First-principles data

Task: estimate the PET-OMat-S (machine-learned potential) result for delta-AuSn (+2.4% biaxial strain in the (0001) plane, other dimensions held) (remark: without LO-TO splitting).
Answer: highest-frequency Γ mode without LO–TO splitting 148 1/cm

Task: estimate the PET-MAD-S 1.6 (machine-learned potential) result for orthorhombic BaSr3Co2Pd2N2 [Fmmm] (+0.5% biaxial strain in the (010) plane) (remark: without LO-TO splitting).
Answer: highest-frequency Γ mode without LO–TO splitting 829 1/cm

Q: What does HSE06 give for tetragonal Ag2Zn intermetallic [I4/mmm] (+2.4% biaxial strain in the (100) plane, other dimensions held) (remark: without LO-TO splitting)?
A: The highest-frequency Γ mode without LO–TO splitting is 140 1/cm.

Q: What does PET-MAD-S 1.6 (machine-learned potential) give for tetragonal BeAg2GeS4 [I-4] (remark: without LO-TO splitting)?
A: The highest-frequency Γ mode without LO–TO splitting is 519 1/cm.

Q: What does HSE06 give for Ga2AlB3N2P4 [Cm] (+1.5% biaxial strain in the (001) plane) (remark: without LO-TO splitting)?
A: The highest-frequency Γ mode without LO–TO splitting is 924 1/cm.

Q: What does PET-OMat-S (machine-learned potential) give for rhombohedral CdZn3S2Te2 [R3m] (remark: without LO-TO splitting)?
A: The highest-frequency Γ mode without LO–TO splitting is 306 1/cm.

Q: What does r2SCAN give for tetragonal sodium mercury indium telluride Na3Hg2In3Te8 [P-4] (at 1.5 GPa) (remark: without LO-TO splitting)?
A: The highest-frequency Γ mode without LO–TO splitting is 202 1/cm.

Q: What does PBEsol+D3(BJ) give for cubic magnesium lead oxide Mg6PbO8 [Fm-3m] (remark: without LO-TO splitting)?
A: The highest-frequency Γ mode without LO–TO splitting is 604 1/cm.

Task: estimate the PBEsol result for Cu2SnTe3 [Imm2] (remark: without LO-TO splitting).
Answer: highest-frequency Γ mode without LO–TO splitting 184 1/cm

Task: estimate the optPBE-vdW result for hexagonal TiWS2Te2 [P-6m2] (remark: without LO-TO splitting).
Answer: highest-frequency Γ mode without LO–TO splitting 352 1/cm

Q: What does r2SCAN give for rhombohedral In3Al2AsSb4 [R3m] (remark: without LO-TO splitting)?
A: The highest-frequency Γ mode without LO–TO splitting is 351 1/cm.

Task: estimate the MACE-MPA-0 (machine-learned potential) result for orthorhombic Ni2Al intermetallic [Cmc21] (remark: without LO-TO splitting).
Answer: highest-frequency Γ mode without LO–TO splitting 344 1/cm

Q: What does r2SCAN give for orthorhombic scandium nickel germanide Sc2Ni2Ge [Immm] (+3% biaxial strain in the (010) plane, other dimensions held) (remark: without LO-TO splitting)?
A: The highest-frequency Γ mode without LO–TO splitting is 248 1/cm.

Task: estimate the PBEsol result for orthorhombic In3NPAs [Imm2] (remark: without LO-TO splitting).
Answer: highest-frequency Γ mode without LO–TO splitting 398 1/cm

Q: What does r2SCAN give for monoclinic HgZn2CdSSe3 [Cm] (remark: without LO-TO splitting)?
A: The highest-frequency Γ mode without LO–TO splitting is 270 1/cm.

Task: estimate the MEAM (force field) result for L12 TiPd3 (-0.75% biaxial strain in the (111) plane) (remark: without LO-TO splitting).
Answer: highest-frequency Γ mode without LO–TO splitting 267 1/cm

Q: What does r2SCAN give for rhombohedral CdHg4SeTe4 [R3m] (+1.5% biaxial strain in the (11-20) plane) (remark: without LO-TO splitting)?
A: The highest-frequency Γ mode without LO–TO splitting is 172 1/cm.

Q: What does HSE06 give for orthorhombic Nb2Sn intermetallic [Cmmm] (on the lattice of Hf2Sn) (remark: without LO-TO splitting)?
A: The highest-frequency Γ mode without LO–TO splitting is 194 1/cm.

Q: What does r2SCAN give for Rb2K3AgO2Te [Pmm2] (+2% biaxial strain in the (100) plane) (remark: without LO-TO splitting)?
A: The highest-frequency Γ mode without LO–TO splitting is 515 1/cm.

Task: estimate the PBEsol result for trigonal calcium lanthanum palladium arsenide CaLaPd2As2 [P-3m1] (+3.6% uniaxial strain along [11-20]) (remark: without LO-TO splitting).
Answer: highest-frequency Γ mode without LO–TO splitting 221 1/cm

Q: What does PET-OMAD-S (machine-learned potential) give for rhombohedral In3Al2NSb4 [R3m] (remark: without LO-TO splitting)?
A: The highest-frequency Γ mode without LO–TO splitting is 692 1/cm.

Q: What does r2SCAN give for monoclinic BaHfAs2O8 [C2/m] (on the lattice of BaTiAs2O8) (remark: without LO-TO splitting)?
A: The highest-frequency Γ mode without LO–TO splitting is 971 1/cm.

Task: estimate the PBEsol result for rhombohedral tin silicide SnSi9 [R3m] (remark: without LO-TO splitting).
Answer: highest-frequency Γ mode without LO–TO splitting 492 1/cm

Q: What does r2SCAN give for cubic IrPS [P213] (+3.6% uniaxial strain along [001], other dimensions held) (remark: without LO-TO splitting)?
A: The highest-frequency Γ mode without LO–TO splitting is 459 1/cm.

Task: estimate the PBEsol result for tetragonal Nb3Mo2Co intermetallic [P4/mmm] (remark: without LO-TO splitting).
Answer: highest-frequency Γ mode without LO–TO splitting 249 1/cm

Task: estimate the r2SCAN+D3(BJ) result for wolframite-type scandium tantalate [P2/c] (+1% uniaxial strain along [100]) (remark: without LO-TO splitting).
Answer: highest-frequency Γ mode without LO–TO splitting 834 1/cm

Q: What does HSE06 give for orthorhombic AgSn4 intermetallic [Ccce] (remark: without LO-TO splitting)?
A: The highest-frequency Γ mode without LO–TO splitting is 142 1/cm.

Q: What does r2SCAN give for tetragonal indium aluminum phosphide InAlP2 [I-42d] (remark: without LO-TO splitting)?
A: The highest-frequency Γ mode without LO–TO splitting is 439 1/cm.

Q: What does MACE-MPA-0 (machine-learned potential) give for cubic LaYInZn intermetallic [F-43m] (remark: without LO-TO splitting)?
A: The highest-frequency Γ mode without LO–TO splitting is 122 1/cm.

Q: What does PET-OMat-S (machine-learned potential) give for orthorhombic LaCoRh intermetallic [Imma] (on the lattice of LaIrRh) (remark: without LO-TO splitting)?
A: The highest-frequency Γ mode without LO–TO splitting is 180 1/cm.

Task: estimate the rVV10 result for solid hydrogen peroxide (HO) [P41212] (+1.6% biaxial strain in the (110) plane) (remark: without LO-TO splitting).
Answer: highest-frequency Γ mode without LO–TO splitting 3203 1/cm

Task: estimate the LDA result for tetragonal Hg2Mg2Se3Te [P-4m2] (-1.6% biaxial strain in the (100) plane) (remark: without LO-TO splitting).
Answer: highest-frequency Γ mode without LO–TO splitting 295 1/cm